DFT results

With DD-PBE0 on HSE06 geometries, we obtain for As on Ga's site next to Be on Ga's site in zinc-blende GaAs [F-43m] (charge 0, spin 1/2, about Cs symmetry, nucleus: As with 3 Ga at 2.46 to 2.47 Å and 1 As at 2.58 Å, with the most spin) a ⁷⁵As nuclear quadrupole coupling constant of 109 MHz and a spin-up minus spin-down electron count in the atom's Voronoi cell of 0.185 electrons.